{"formula": "PtHgIn", "sg": "P3m1", "xc": "DFT-PBEsol", "mean atomic volume [Å3/atom]": 21.6}
{"formula": "Sr₂TiNbO₆", "sg": "P4/mmm, #123", "xc": "DFT-PBE", "a-axis length [Å]": 4.005, "lattice constant c [Å]": 8.016, "density [g cm⁻³]": 5.322, "mean nearest-neighbor separation [Å]": 2.148}
{"formula": "Al₂AsN", "sg": "P4/mmm, #123", "case": "-1.5% uniaxial strain parallel to [100]", "xc": "DFT (LDA)", "lattice constant c [Å]": 4.710, "density [g cm⁻³]": 4.480, "mean nearest-neighbor separation [Å]": 2.355, "shortest N–X distance (X in the first shell) [Å]": 2.355, "d_max from N to its first coordination shell [Å]": 2.372, "⟨ε⊥⟩ [%]": 0.436}
{"formula": "Au₂CoSn", "sg": "P6̄m2, #187", "xc": "PET-OMat-S (machine-learned potential)", "remark": "not the ground state; doubtful: it relaxed to a cell whose proportions differ from the given one's by over 8%", "mean atomic volume [Å3/atom]": 20.4}
{"formula": "WTi₂VSe₈", "sg": "Cmm2, #35", "xc": "DFT-PBEsol", "ΔEf [eV atom⁻¹]": -0.67}
{"formula": "K₂LiGdCl₆", "sg": "Fm3̄m, #225", "xc": "PBE+U", "magnetic moment [μB per atom]": 0.70}
{"formula": "In₃Sn", "sg": "Cmmm, #65", "case": "biaxial ε∥ = +0.75%, (010) plane", "xc": "DFT (LDA)", "mean atomic volume [Å3/atom]": 25.3}
{"formula": "PtCo3Ge2Si2", "sg": "Amm2", "xc": "MACE-MPA-0 (machine-learned potential)", "mean atomic volume [Å3/atom]": 12.8}
{"formula": "TiMo₃CN₃", "sg": "P3m1, #156", "xc": "PET-OMat-S (machine-learned potential)", "ΔEf [eV atom⁻¹]": -0.56}
{"formula": "GeBi₂S₂Te₂", "sg": "Imm2, #44", "xc": "DFT-PBE", "density [g cm⁻³]": 6.219, "mean nearest-neighbor separation [Å]": 2.675, "a-axis length [Å]": 5.752, "unit-cell edge length b [Å]": 6.182, "lattice constant c [Å]": 12.16, "average distance from the Bi site to its 6 nearest neighbors [Å]": 3.034}
{"formula": "Cs₂AgGaF₆", "sg": "Fm3̄m, #225", "xc": "DFT-PBE", "arithmetic mean of the Voigt and Reuss shear moduli [GPa]": 9.85, "modulus of elasticity (Hill average) [GPa]": 27.36, "C11 [GPa]": 47.42, "C12 [GPa]": 37.72, "C44 [GPa]": 15.78}
{"formula": "MgYAuCd", "sg": "F4̄3m, #216", "case": "lattice fixed to that of MgYAuIn", "xc": "PW91", "mean density of states in a window of roughly ±0.2 eV centred on EF [states/eV per atom]": 0.528, "average electron speed at the Fermi level [10⁵ m/s]": 6.369}
{"formula": "hexagonal CdS", "xc": "DFT-HSE06", "calculated energy gap [eV]": 2.27, "expt.": "band gap = 2.42 eV (wurtzite, at Γ)"}
{"formula": "Hf4AlN3", "sg": "P63/mmc", "case": "+1.5% biaxial strain in the (0001) plane", "xc": "DFT-r2SCAN", "mean density of states in a window of roughly ±0.4 eV centred on EF [states/eV per atom]": 0.236}
{"formula": "KLaZr₂O₆", "sg": "I4̄2m, #121", "case": "biaxial ε∥ = -0.8%, (001) plane", "xc": "PET-MAD-S 1.6 (machine-learned potential)", "mean atomic volume [Å3/atom]": 13.7}
{"formula": "TaSi₇C₈", "sg": "R3m, #160", "xc": "DFT-PBE", "remark": "doubtful", "mean density of states in a window of roughly ±0.4 eV centred on EF [states/eV per atom]": 0.170}
{"formula": "NiBr₂", "sg": "R3̄m, #166", "case": "biaxial ε∥ = +1.6%, (0001) plane", "xc": "PBE+D3(BJ)", "minimum optical phonon frequency ω_min at the Γ point (imaginary modes negative) [cm-1]": 102.2}
{"formula": "t-Se", "case": "+1.5% uniaxial strain parallel to [112̄0]", "xc": "HSE06@PBE", "calculated energy gap [eV]": 1.06, "expt.": "unstrained Se (P3121): band gap = 1.8 eV (298 K)"}
{"formula": "Nb₂S₂SeTe", "sg": "P3m1, #156", "case": "lattice fixed to that of Mo₂S₂SeTe", "xc": "PBE+D3(BJ)", "mean density of states in a window of roughly ±0.2 eV centred on EF [states/eV per atom]": 1.094}
{"formula": "Sn₂Pt₂S₄Te₃Se", "case": "freestanding sheet, uniaxial strain εxx = +4.5%, x ∥ shortest lattice vector", "xc": "DFT-PBE", "remark": "doubtful", "work function φ [eV]": 4.72}
{"formula": "MnCl₂", "case": "freestanding sheet, lattice fixed to that of CoCl₂", "xc": "rVV10", "ionization energy [eV]": 6.30}
{"formula": "GaN", "xc": "GW (G₀W₀@PBE)", "calculated energy gap [eV]": 3.09, "expt.": "band gap = 3.39 eV (2H, direct)"}
{"formula": "ordered SnS₁.₅Te₀.₅", "sg": "R3̄m, #166", "case": "-1% uniaxial strain parallel to [112̄0]", "xc": "HSE03", "remark": "doubtful: the step to a band edge, which was taken from another method's bands, may not hold here", "calculated energy gap [eV]": 0.38}
{"formula": "HfMoO₄", "sg": "P2₁, #4", "xc": "DFT-PBEsol", "remark": "doubtful: it includes the strain energy of another functional's geometry", "ΔEf [eV atom⁻¹]": -2.60}